Within r2SCAN on r2SCAN+rVV10 geometries, reacted Cr(CO)6 (split into C4CrO4 (on Ru) and 2 × CO (on Ru)) on pristine ruthenium (0001) substrate (0.99 nm⁻² coverage) (remark: other products may be lower) is found to have a work function with the adsorbate of 5.97 eV. Within r2SCAN+rVV10, Al-doped rutile TiO2 with 2 Al replacing Ti and 1 O vacancy per 8 formula units (lowest-energy configuration found, (101) film coherently strained to IrO2, space group P1) (remark: not checked against measurements) is found to have an effective coordination number of Ti of 5.4, a largest displacement of Ti from its ideal site of 0.44 Å and a largest displacement of O from its ideal site of 0.29 Å. A surface O atom (bonded to 3 Hf, and to Hf of the adsorbate; 1.2 Å below the adsorbate-free surface's top heavy atom) beside the adsorbed product of the step O-Hf(C5H5)(NMe2)2* + O3 → O-Hf(NMe2)2(C5H5O3)* (earlier: HfCp(NMe2)3 binds at O-H and loses NMe2 as HNMe2) on OH-terminated m-HfO2(-111) (terminal OH: 2.3 nm⁻², bridging OH: 2.3 nm⁻²) (0.76 nm⁻² coverage) was studied in HSE06 ΔSCF on r2SCAN+rVV10 geometries (remark: its lab check passed, but had no case like this; the product may have lower forms), where its core-level O 1s binding energy (from the vacuum level of the adsorbate-free surface, calibrated to one measured line) equals 535.24 eV and its core-level O 1s binding-energy shift (relative to the substrate's own line) equals 0.05 eV. The reaction [C2H3O2]* + Hf(NMe2)4 → NMe2* + [C2H3O2]Hf(NMe2)3* (Hf(NMe2)4 = tetrakis(dimethylamido)hafnium) at a full inhibitor layer of acetic acid (bound by AcOH → C2H3O2* + ½ H2; 6.7 per nm²), less one molecule per cell, on bare Cu(111) (1.48 nm² cell) was studied in r2SCAN+rVV10 (remark: not checked against measurements; the top may be a constrained point on the way into the layer), where its transition-state energy (relative to the separated reactants) equals -0.32 eV. gaseous ReI5⁻ (quartet, anion of: rhenium pentaiodide) was studied in ωB97X-D3(BJ), where its zero-point energy equals 0.088 eV, its lowest harmonic wavenumber equals 25 cm-1 and its highest harmonic wavenumber equals 226 cm-1. Within HSE06, a substitutional Zn dopant next to a substitutional Zn dopant in diamond cubic Si (charge -1, spin 1/2, about C2h symmetry, nucleus: Si with 1 Zn at 2.33 Å and 3 Si at 2.33 to 2.36 Å, 4.02 Å from the atom with the most spin, mean of 2 alike) (remark: probably depends on the cell's size) is found to have a net spin on the atom (in its Voronoi cell) of 0.001 electrons, a net s spin on the atom (in its PAW sphere) of -0.001 electrons and a net d spin on the atom (in its PAW sphere) of 0.001 electrons. Within rev-vdW-DF2//r2SCAN+rVV10, the reaction Si2H6(g) + H* → Si2H5* + H2(g) (exchange with a surface group; the molecule's Si atom gives one of its own H atoms to the leaving group, and takes the surface's) at a surface Ge atom next to Si on H-covered Si(001)-2×1 (2.36 nm² cell) (remark: not checked against measurements) is found to have an activation barrier (from the adsorbed state) of 2.09 eV, a transition-state energy (relative to the separated reactants) of 1.74 eV, a reverse barrier (from the adsorbed products) of 2.27 eV and an overall barrier (largest rise from any state to a later one, desorption included) of 2.09 eV. A Ga atom (neighbours O at 1.84, 1.85 and 1.91 Å; nearest metal Ga at 2.96 Å; 1.61 Å from the defect) with the most spin in its sphere at an O vacancy (charge +1; the missing O was bonded to 1 Ga and 3 Zn; nearest metals Ga at 1.6 Å, Zn at 2.3 Å, Zn at 2.4 Å, Zn at 2.5 Å and Ga at 3.5 Å) in amorphous Ga-Zn oxide (Ga:Zn = 1:2) was studied in r²SCAN (remark: a learned potential made the glass; this form is never the stable one in HSE06), where its net s spin on the atom (in its PAW sphere) equals 0.095 electrons, its net p spin on the atom (in its PAW sphere) equals 0.107 electrons and its net d spin on the atom (in its PAW sphere) equals 0.007 electrons.